Calculated properties

(101) surface of α-cristobalite SiO2 with a single-silanol density of 4.9 nm⁻², C atom (in C4H12NSi; bonded to N and 3 C) of the adsorbed product of the step O-H* + SiH2(NHtBu)2 → O-SiH2(NHtBu)* + tBuNH2, at a coverage of 0.61/nm²; PBEsol ΔSCF on r2SCAN+rVV10 geometries (remark: not checked against measurements; the product may have lower forms); core-level C 1s binding-energy shift (relative to C bonded to N and 3 C in gaseous SiH2(NHtBu)2): 0.26 eV
Ni2AuSn4 (R-3m), r2SCAN structure; HSE06 + Boltzmann transport with a constant mean free path (remark: the same calculation in r2SCAN missed its lab check; the mean Hall coefficient's sign depends on the scattering that is assumed; so anisotropic that a polycrystal's value can lie far from the mean); ordinary low-field Hall coefficient R_H for B ∥ a at 295 K (negative for electrons): -0.370 ×10⁻¹⁰ m³/C; weak-field ordinary Hall constant at 295 K for a c-axis field (positive if hole-like): 0.627 ×10⁻¹⁰ m³/C; orientation-averaged normal Hall coefficient at 295 K (low field, negative for n-type conduction): -0.037 ×10⁻¹⁰ m³/C
single Co atom adsorbed on the Ru(0001) surface at 1/4 ML S coverage; RPBE (remark: the same calculation in r2SCAN+rVV10 missed its lab check on metal adatoms; the added element's arrangement is assumed); adsorption energy relative to the free atom (negative = bound): -3.241 eV
Mo (Im-3m, No. 229), tensile loading in the [211] direction, uniaxial stress state; r2SCAN meta-GGA; volume change at 1% tensile strain: 0.4 %; volume change at 2.5% tensile strain: 0.9 %; volume change at 5% tensile strain: 1.9 %; volume change at 7.5% tensile strain: 2.9 %; volume change at 10% tensile strain: 3.8 %; volume change at 12.5% tensile strain: 4.7 %
one Nb atom filling a single Si vacancy in the top atomic layer of the Si-terminated (111) facet of NiSi2, optimized geometry has Nb off its nominal site; BEEF-vdW on rescaled rev-vdW-DF2 geometries (remark: the same calculation in rev-vdW-DF2 missed its lab check on pure metals); substitution energy of Nb for Si relative to bulk Nb and bulk Si: 0.24 eV; energy change on moving the impurity to this site from an equivalent site 4.6 Å below the surface: -0.41 eV
β-Si3N4(0001) functionalized with NH2 at 6.0/nm² and NH at 6.0/nm², gain peak (mostly the twist of NH2 bonded to two Si; the lower in wavenumber of 2 such) in the infrared difference spectrum (after less before, reacting groups only, field normal to the surface, 20 cm-1 line width) of the step N-MoF5* + NH3 → N-MoF4(NH2)* + HF (earlier: MoF6 binds at N-H and loses F as HF; one surface proton had also moved), computational cell 1.5 nm² in area; r2SCAN+rVV10 (remark: such values missed their lab check in r2SCAN+rVV10; the product may have lower forms); harmonic frequency: 1086 cm⁻¹
reaction Cu(O2CH)2(g) + e⁻ → Cu(O2CH)⁺(g) + O2CH⁻(g) + e⁻; ωB97M-V//ωB97X-D3(BJ) (remark: not checked against measurements); thermochemical threshold at 0 K: 9.03 eV
a free-standing (10-10) film of 6 cation layers cut from wurtzite (P63mc) ZnO, 2×1 cell, with 3 HF taken up on each face per 34 Å² cell; r2SCAN+rVV10 (remark: not checked against measurements); ⟨d_M–O⟩ for surface μ_4-O: 1.99 Å; average Bader charge of 4-fold coordinated surface O: -1.26 e; mean cation–OH bond distance for 3-fold coordinated OH at the surface: 1.99 Å; mean net Bader charge of OH bridging 3 cations at the surface: -0.60 e; avg. M–H2O bond length (surface H2O, bound to 1 cation): 2.02 Å; average q_Bader of surface H2O bound to 1 cation: 0.06 e
Cu (Fm-3m), Au on Cu's site; r2SCAN + defect scattering theory (remark: spin-orbit coupling would change it); dilute-limit defect resistivity per at.%: 0.335 μΩ cm per at.%
wurtzite-structured ZnO(0001) thin film with ruthenium (0001) top and bottom electrodes shorted together, 8 cation planes thick, hcp Ru strained to fit the film, abrupt single-domain model; r2SCAN+rVV10 (remark: this method missed its lab check; carriers spilled into the film in r2SCAN+rVV10, so barriers and fields reflect a pinned band edge, not the interface; includes any change in the interface's bonding); change in electron barrier height on polarisation reversal (pointing away from the electrode minus towards it): -1.07 eV; change in electron Schottky barrier height on polarization reversal, scaled to a thick film (P away from minus toward the electrode): -1.01 eV; effective screening length λ_eff: -0.052 Å
surface reaction AlH(CH3)2F* + TiF3* → Ti(CH3)F3* + AlH(CH3)F* on the Al-terminated γ-TiAl(110) surface; optB88-vdW//rev-vdW-DF2 (remark: the same calculation in rev-vdW-DF2 missed its lab check; the barrier may be too low, as DFT didn't follow the whole path); energy barrier measured from the isolated adsorbed reactants: 0.49 eV
amorphous InGaZnO4 quenched at 270 K/ps, O atom (bonded to 2 Ga and 1 Zn; 3.25 Å from the defect) at an O vacancy holding one H (charge -1; as H on metal; the missing O was bonded to 1 In, 1 Ga and 1 Zn; nearest metals Zn at 1.5 Å, Ga at 2.0 Å, In at 2.8 Å, In at 3.2 Å and Ga at 3.3 Å); LAK on r2SCAN geometries (remark: such values missed their lab check; a learned potential made the glass; it may ionize in a larger cell; metals trap two of the electrons, and in HSE06 such forms are almost never as stable as charge +1); ¹⁷O quadrupole coupling constant (C_Q): 5.06 MHz
removal of one oxygen atom from an isolated MoO2Cl2(OH2) molecule to leave MoOCl2(OH2); PBE0-D3(BJ)//ωB97X-D3(BJ) (remark: not checked against measurements); bond dissociation energy (BDE) at 0 K: 5.41 eV
TaN (P-6m2, No. 187), isostructural with WC, tensile axis [0001], superposed isotropic pressure held at 4 GPa, remaining stresses relaxed, stress and strain with respect to the hydrostatically compressed crystal; DFT (PBEsol) (remark: past the first instability in r2SCAN); tensile stress (true) at 32.5% extension: 123.4 GPa; tensile stress (true) at 35% extension: 121.8 GPa; tensile stress (true) at 37.5% extension: 118.9 GPa
H2O on W(110); detailed balance with unit sticking on r2SCAN+rVV10//rev-vdW-DF2 (remark: the same calculation in rev-vdW-DF2 missed its lab check on binding energies); log10 k_des(200 °C) in s⁻¹: 6.7; log10 k_des(300 °C) in s⁻¹: 8.1; log10 k_des(400 °C) in s⁻¹: 9.1
amorphous In-Ga-Zn oxide (In:Ga:Zn = 10:1:1), In atom (bonded to 5 O; 3.69 Å from the defect) at interstitial H (charge +1; as a hydroxyl; nearest metals In at 2.6 Å, In at 2.6 Å, In at 3.0 Å, In at 3.1 Å and In at 3.2 Å); HSE06 on r2SCAN geometries (remark: such values missed their lab check, which had only other elements; a learned potential made the glass; includes a lasting rearrangement of the glass); nuclear quadrupole interaction constant C_Q(¹¹⁵In): 321 MHz
H2O2/Cl/Si0.5Ge0.5(100)-(2×1) with 1 ML Cl, i.e. one Cl per surface dimer atom, intact molecule, surface coverage 0.82 nm^-2; r2SCAN+rVV10 (remark: not checked against measurements; one random arrangement of the alloy; at best metastable, as a reacted form is lower in r2SCAN+rVV10); binding energy to the surface (negative if bound): -0.40 eV
pristine Ru(0001) against a methylated amorphous SiO2 model of SiOCH bearing 2.8 Si-CH3 and 1.4 OH groups per nm², initial uptake of tricarbonyl(2,3-dimethylbutadiene)ruthenium after the inhibitor acetic acid (100 Pa; a layer with a one-molecule gap in each cell wherever it stays, which leaves SiOCH with none), p_precursor = 10 Pa; transition-state theory on rev-vdW-DF2//r2SCAN+rVV10 (no better than guessing on published processes) (remark: this method missed its lab check on sticking probabilities; first steps on ideal surfaces, not a film's selectivity; one patch of a glass that a learned potential made; the slab may have a lower form; this approach missed its lab check on selectivity; uptake on Ru(0001) is rough; uptake on SiOCH may be too low); log10 of the relative uptake rate on Ru(0001) versus SiOCH at 150 °C: -14.4
interstitial O in amorphous In-Ga-Zn oxide (In:Ga:Zn = 1:3:2), charge 0, as a peroxide ion, with O bonded to Ga at 1.87 Å, Zn at 2.03 Å, and O bonded to Zn at 2.13 Å, In at 2.20 Å; r2SCAN meta-GGA (remark: a learned potential made the glass); d_O–O: 1.474 Å; highest harmonic vibrational frequency of the defect atoms (host fixed): 898 cm⁻¹; average Bader effective charge of the O in question: -0.69 e
reaction Co(tmeda)Cl2* + Si* → Co(tmeda)Cl* + SiCl* on Co/Si-terminated CoSi(100), tmeda: tetramethylethylenediamine; r2SCAN+rVV10//rev-vdW-DF2 (remark: this method puts whole depositions too far uphill; the energy of spin polarization is rev-vdW-DF2's; the slab's lower magnetic state isn't used); ΔE_rxn (species adsorbed separately): 0.28 eV
Sc-doped wurtzite AlN with Sc on 25% of cation sites, confined to alternate (0001) planes, supercell of Al36Sc12N48, σ_ij = 0 for all components; HSE06 hybrid DFT (remark: the same calculation in r2SCAN+rVV10 missed its lab check); electromechanical coupling coefficient k_t²: 12.1 %
monoclinic Ga2O3, carbon interstitial (C_i), charge +2, C1 symmetry, local vibrational mode: the highest of 3, mainly a stretch of O-C; r2SCAN meta-GGA; proportion of the vibrational mode's kinetic energy localised on the carbon of the defect: 0.61; mode kinetic energy fraction on O at 1.26 Å from the defect's C: 0.37
the gas-phase dissociative electron attachment e⁻ + InCl(NMe2) → In(NMe2)⁻ + Cl; r2SCAN-D4//ωB97X-D3(BJ) (remark: not checked against measurements); thermochemical threshold at 0 K: 2.34 eV
BN (F-43m, No. 216), glide on (001) with slip vector 1/2[110], cut between adjacent atomic planes with a spacing of 0.90 Å; r2SCAN meta-GGA; modulus of the Burgers vector for this slip: 2.552 Å
rupture of the Si–N linkage upon OH⁻ attack on Si(OH)3–NH2 (a molecular model of silicon nitride) in aqueous media, 4 added explicit waters, c(etchant) = 1 mol/L, along the associative path; DLPNO-CCSD(T)/CBS//B3LYP-D4 plus ωB97M-V/SMD solvation (remark: this method missed its lab check); ΔG(isolated reactants → Si–N cleavage TS4) at 25 °C: -9.2 kJ mol⁻¹; ΔG(separated reactants → product complex) at 25 °C: -51.0 kJ mol⁻¹
bare Rh(111), N atom (bonded to 2 C and Si) of intact adsorbed SiH(NMe2)3, coverage 1.01 per nm²; r2SCAN on r2SCAN+rVV10 geometries (remark: partly dissociated, with a bond stretched by over 18%; at best metastable, as a reacted form is lower); Bader effective charge of nitrogen in the ground state: -1.53 e; final-state Bader charge of N, including the core-hole charge: -1.32 e; adsorbate Bader electron gain in the core-hole state (overstates charge transfer): 0.75
gas-phase dissociative electron attachment e⁻ + WF5(NEtMe) → WF5 + NEtMe⁻; r2SCAN-D4//ωB97X-D3(BJ) (remark: not checked against measurements); thermochemical threshold at 0 K: 2.75 eV
partially I-substituted Ge(111):H (one H per top Ge atom, 2.4 H nm⁻² exchanged for I), reaction H(surface) + HI(g) → I(surface) + H2(g), periodic surface cell, 1.25 nm² in area; RPBE//r2SCAN+rVV10 (remark: r2SCAN+rVV10 missed its lab check on metals); mean energy change of the reaction on going from zero to this coverage: -0.78 eV; average reaction energy from 0.8 per nm² to this coverage: -0.77 eV
fluorinated (111) facet of bixbyite In2O3 carrying 3.4 F per square nanometre, ligand transfer F* + SiCl4 → Cl* + SiFCl3, which hands Cl to a top In atom (originally bonded to 3 O and 3 F), periodic surface cell, 1.78 nm² in area; r2SCAN+rVV10 (remark: not checked against measurements); E_ads before reaction (negative = bound): -0.50 eV; ΔE_rxn (separated reactants → separated products): -0.93 eV; reaction energy from the separated reactants to the adsorbed products, before desorption: -1.49 eV; energy to desorb the gaseous product: 0.57 eV
Hf2PbC (P63/mmc), r2SCAN structure; r2SCAN + Boltzmann transport with a constant mean free path (remark: not checked against measurements); transverse ordinary magnetoresistance Δρ/ρ_0 (three-axis mean, B × mean free path = 100 T·nm): 1.5 %; transverse ordinary magnetoresistance Δρ/ρ_0 (three-axis mean, B × mean free path = 1000 T·nm): 39 %; longitudinal orbital MR (three-axis average, field × mean free path = 100 T nm): 0.81 %; longitudinal orbital MR (three-axis average, field × mean free path = 1000 T nm): 12 %
gas-phase fragmentation of RhOF2⁺ to F⁺ and neutral RhOF; ωB97M-V//ωB97X-D3(BJ) (remark: not checked against measurements; a ground state's spin is unsure); D(0 K): 9.11 eV
polar o-Hf0.5Zr0.5O2 with 6.25% of the cations replaced by Ti, uniform switching through the tetragonal structure, (111) film, ε_biax = 0%, one quasirandom Hf15Zr15Ti2O64 cell; HSE06 on r2SCAN+rVV10 geometries (remark: not checked against measurements); ferroelectric switching barrier: 49.8 meV per formula unit